ωB97X-D3(BJ) run on gaseous TeBr4⁺, doublet, cation of: tellurium tetrabromide finished: zero-point energy = 0.084 eV, lowest harmonic wavenumber = 50 cm-1, highest harmonic wavenumber = 307 cm-1
ωB97X-D3(BJ) run on gaseous MoF3Cl⁻, quartet, anion of: chlorotrifluoromolybdenum finished: zero-point energy = 0.178 eV, lowest harmonic wavenumber = 85 cm-1, highest harmonic wavenumber = 597 cm-1
ωB97X-D3(BJ) run on gaseous SiI(OMe)3⁻, doublet, anion of: iodotrimethoxysilane (remark: the ion is at best metastable) finished: zero-point energy = 3.490 eV
ωB97X-D3(BJ) run on gaseous ZnF(OH)⁺, doublet, cation of: fluoro(hydroxo)zinc finished: zero-point energy = 0.346 eV
ωB97X-D3(BJ) run on gaseous WCpH2, name: (cyclopentadienyl)dihydridotungsten (remark: a ground state's spin is unsure) finished: zero-point energy = 2.605 eV
ωB97X-D3(BJ) run on gaseous TaCl5(C2H4), name: pentachloro(ethylene)tantalum finished: zero-point energy = 1.672 eV
ωB97X-D3(BJ) run on gaseous GaCl2(AsH3)⁻, singlet, anion of: (arsine)dichlorogallium finished: zero-point energy = 0.690 eV, lowest harmonic wavenumber = 46 cm-1, highest harmonic wavenumber = 2326 cm-1
ωB97X-D3(BJ) run on gaseous 2-C4F6⁻, doublet, anion of: hexafluoro-2-butyne finished: zero-point energy = 0.996 eV
ωB97X-D3(BJ) run on gaseous MoO2Et⁺, singlet, cation of: ethyldioxomolybdenum finished: zero-point energy = 1.924 eV
ωB97X-D3(BJ) run on gaseous FeCpH(CO)⁻, doublet, anion of: carbonyl(cyclopentadienyl)hydridoiron finished: zero-point energy = 2.660 eV
ωB97X-D3(BJ) run on gaseous ZrO(OH)2, name: dihydroxooxozirconium finished: zero-point energy = 0.772 eV, lowest harmonic wavenumber = 75 cm-1, highest harmonic wavenumber = 3970 cm-1
ωB97X-D3(BJ) run on gaseous IrCp(NH3), name: ammine(cyclopentadienyl)iridium finished: zero-point energy = 3.336 eV
ωB97X-D3(BJ) run on gaseous Al(NCO)3⁺, doublet, cation of: tris(isocyanato)aluminium finished: zero-point energy = 1.103 eV
ωB97X-D3(BJ) run on gaseous BrF, name: bromine monofluoride finished: zero-point energy = 0.044 eV, harmonic wavenumber = 709 cm-1
ωB97X-D3(BJ) run on gaseous NtBu⁺, doublet, rearranged, cation of: tert-butylnitrene finished: zero-point energy = 3.357 eV
ωB97X-D3(BJ) run on gaseous C2H5Cl, name: chloroethane finished: zero-point energy = 1.828 eV, lowest harmonic wavenumber = 260 cm-1, highest harmonic wavenumber = 3176 cm-1
ωB97X-D3(BJ) run on gaseous TaH2Cl3, name: trichlorodihydridotantalum finished: zero-point energy = 0.522 eV, lowest harmonic wavenumber = 95 cm-1, highest harmonic wavenumber = 1990 cm-1
ωB97X-D3(BJ) run on gaseous HfCpMe2⁺, singlet, cation of: (cyclopentadienyl)dimethylhafnium finished: zero-point energy = 4.187 eV
ωB97X-D3(BJ) run on gaseous Si(iBu)Cl3⁻, doublet, anion of: trichloro(isobutyl)silane finished: zero-point energy = 3.456 eV
ωB97X-D3(BJ) run on gaseous Zn(OH)(hfac)⁺, doublet, cation of: (hexafluoroacetylacetonato)(hydroxo)zinc finished: zero-point energy = 2.157 eV
ωB97X-D3(BJ) run on gaseous ScMe2(OH)⁺, doublet, cation of: hydroxodimethylscandium finished: zero-point energy = 2.154 eV
ωB97X-D3(BJ) run on gaseous ScCl, name: scandium monochloride (remark: a ground state's spin is unsure) finished: zero-point energy = 0.026 eV, harmonic wavenumber = 423 cm-1
ωB97X-D3(BJ) run on gaseous Ge(SH)3⁺, singlet, cation of: tris(sulfanyl)germanium finished: zero-point energy = 0.821 eV, lowest harmonic wavenumber = 129 cm-1, highest harmonic wavenumber = 2723 cm-1
ωB97X-D3(BJ) run on gaseous GeBr4⁻, doublet, anion of: germanium tetrabromide finished: zero-point energy = 0.077 eV, lowest harmonic wavenumber = 32 cm-1, highest harmonic wavenumber = 275 cm-1
ωB97X-D3(BJ) run on gaseous ZrF4(PMe3), name: tetrafluoro(trimethylphosphine)zirconium finished: zero-point energy = 3.352 eV
ωB97X-D3(BJ) run on gaseous NH2OH⁺, doublet, cation of: hydroxylamine finished: zero-point energy = 1.086 eV, lowest harmonic wavenumber = 408 cm-1, highest harmonic wavenumber = 3644 cm-1
ωB97X-D3(BJ) run on gaseous Re(O)H⁺, doublet, cation of: hydridooxorhenium (remark: a ground state's spin is unsure) finished: zero-point energy = 0.257 eV
ωB97X-D3(BJ) run on gaseous GeH(OH)⁻, doublet, anion of: hydrido(hydroxo)germanium finished: zero-point energy = 0.493 eV
ωB97X-D3(BJ) run on gaseous TeHI⁻, doublet, anion of: hydridoiodotellurium finished: zero-point energy = 0.163 eV
ωB97X-D3(BJ) run on gaseous GeFBr2⁻, singlet, anion of: dibromofluorogermyl radical finished: zero-point energy = 0.091 eV
ωB97X-D3(BJ) run on gaseous TaHCl⁺, triplet, cation of: chlorohydridotantalum finished: zero-point energy = 0.184 eV
ωB97X-D3(BJ) run on gaseous GeHBr, name: bromogermylene finished: zero-point energy = 0.186 eV